First-principles data

vdW-DF-cx run on PtSeS (P3m1), neutral O at an interstitial site, 36-atom supercell, referenced to the pure elements (remark: doubtful: it includes the strain energy of another functional's geometry) finished: E_f = 0.1 eV
PBE+D3(BJ) run on Ga2AsBi (C222), neutral vacant Bi site, -1.5% biaxial strain in the (110) plane of the ordered structure, 32-atom supercell, referenced to the pure elements (remark: doubtful: it includes the strain energy of another functional's geometry) finished: E_f = 1.5 eV
MACE-MPA-0 (machine-learned potential) run on Cd8SSeTe6 (Pmm2), neutral vacant Te site (site 3 of 3), 32-atom supercell, referenced to the pure elements finished: E_f = 2.4 eV
MACE-MPA-0 (machine-learned potential) run on zinc-blende aluminum arsenide (F-43m), neutral antisite Al on the As sublattice, 32-atom simulation cell, Al-rich chemical potentials finished: E_f = 1.5 eV
PET-MAD-S 1.6 (machine-learned potential) run on Pb2Mg3As2O2 (I4/mmm), neutral interstitial Mg, 36-atom supercell, referenced to the pure elements finished: E_f = 1.4 eV
PBE+D3 run on Li2MgPb (P63/mmc), neutral antisite Li on the Pb sublattice, 24-atom supercell, referenced to the pure elements (remark: doubtful: it includes the strain energy of another functional's geometry) finished: E_f = 1.7 eV
DFT-PBEsol run on WSiC2 (P63mc), neutral antisite W on the Si sublattice, 32-atom supercell, referenced to the pure elements finished: E_f = 1.4 eV
DFT-PBEsol run on dicopper oxide (Pn-3m), neutral vacant O site, 24-atom simulation cell, O-rich chemical potentials finished: E_f = 2.3 eV
DFT-PBE run on BiInSe3, neutral vacant In site in a sheet, 35-atom supercell, referenced to the pure elements (remark: doubtful: it includes the strain energy of another functional's geometry) finished: E_f = 4.0 eV
DFT (LDA) run on ordered Si2.5Ge0.5C2 (Cm), neutral vacant Si site (site 5 of 5), 30-atom supercell, referenced to the pure elements (remark: doubtful: it includes the strain energy of another functional's geometry) finished: E_f = 0.5 eV
PW91 run on Cd3S2Se (P31m), neutral vacant S site (site 2 of 2), 36-atom supercell, referenced to the pure elements (remark: doubtful: it includes the strain energy of another functional's geometry) finished: E_f = 2.0 eV
DFT-PBEsol run on Al4SnO8 (C2/m), neutral vacant O site (next to 4 Al), 39-atom supercell, referenced to the pure elements finished: E_f = 6.6 eV
revPBE+D3(BJ) run on ordered InP0.5As0.5 (P-4m2), neutral vacant In site, 32-atom supercell, referenced to the pure elements (remark: doubtful: it includes the strain energy of another functional's geometry) finished: E_f = 3.2 eV
DFT-PBE run on ordered Sn0.5Si0.5C (P3m1), neutral vacant C site (site 1 of 6), 36-atom supercell, referenced to the pure elements (remark: doubtful: it includes the strain energy of another functional's geometry) finished: E_f = 2.9 eV
MACE-MPA-0 (machine-learned potential) run on Na2CaOF2 (P4/mmm), neutral vacant Ca site, 24-atom supercell, referenced to the pure elements finished: E_f = 8.3 eV
MACE-MPA-0 (machine-learned potential) run on SnSi5C6 (P3m1), neutral vacant Sn site, 48-atom supercell, referenced to the pure elements finished: E_f = 2.4 eV
DFT-PBEsol run on PbFCl (Pmmn), neutral vacant Cl site, 24-atom supercell at -2% equibiaxial strain parallel to (100), pure elements as reservoirs finished: E_f = 3.5 eV
MACE-MPA-0 (machine-learned potential) run on TaPtS2Se2 (P-3m1), neutral vacant Ta site, 24-atom supercell, referenced to the pure elements (remark: doubtful: it includes the strain energy of another functional's geometry) finished: E_f = 2.4 eV
PBE+D4 run on InGa3Te2Se2 (P3m1), neutral antisite Ga on the Se sublattice (site 2 of 2), 32-atom supercell, referenced to the pure elements (remark: doubtful: it includes the strain energy of another functional's geometry) finished: E_f = 2.2 eV
DFT (r2SCAN) run on RuCuAl4 (P4/mmm), neutral interstitial Al, 24-atom supercell, referenced to the pure elements finished: E_f = 0.8 eV
DFT-PBEsol run on BaSrTi2O6 (P4mm), neutral O vacancy (site 3 of 4), 30-atom cell, from the pure elements finished: E_f = 5.3 eV
PBE+D3(BJ) run on InGaAlP3 (P3m1), neutral interstitial Al, 24-atom supercell, referenced to the pure elements (remark: doubtful: it includes the strain energy of another functional's geometry) finished: E_f = 3.0 eV
DFT (r2SCAN) run on Hf3ZrTi2N6 (P-1), neutral antisite Ti on the Hf sublattice (site 1 of 2), 24-atom supercell, referenced to the pure elements (remark: doubtful) finished: E_f = 0.0 eV
PET-MAD-S 1.6 (machine-learned potential) run on Cu2NF (P-4m2), neutral N vacancy, 32-atom cell, from the pure elements finished: E_f = -1.9 eV
DFT-PBE run on CdO (F-43m), neutral O vacancy, 32-atom cell, O-rich finished: E_f = 2.4 eV
DFT (LDA) run on ordered GaAs0.25P0.75 (P-43m), neutral vacant Ga site, 32-atom supercell, referenced to the pure elements (remark: doubtful: it includes the strain energy of another functional's geometry) finished: E_f = 4.4 eV
LAK run on sillimanite (Al2SiO5), neutral vacant O site (next to 3 Al), 32-atom supercell, referenced to the pure elements (remark: doubtful: it includes the strain energy of another functional's geometry) finished: E_f = 7.2 eV
DFT (r2SCAN) run on CaHg (Cmmm), neutral Ca-on-Hg antisite, under +1% of biaxial strain in the (110) plane, 32-atom cell, Hg-rich (remark: doubtful) finished: E_f = 2.7 eV
MACE-MPA-0 (machine-learned potential) run on Ti2AlN3 (P-1), neutral vacant Al site, 36-atom supercell, referenced to the pure elements finished: E_f = 0.6 eV
MACE-MPA-0 (machine-learned potential) run on ScZnInO4 (R3m), neutral Cu at an interstitial site, 28-atom supercell, referenced to the pure elements finished: E_f = 2.8 eV
DFT-PBEsol run on LiPtAl2 (Fm-3m), neutral vacant Al site, 32-atom supercell, referenced to the pure elements (remark: doubtful) finished: E_f = 1.8 eV
DFT-PBEsol run on titania-II, neutral vacant O site, 24-atom simulation cell, O-rich chemical potentials finished: E_f = 5.5 eV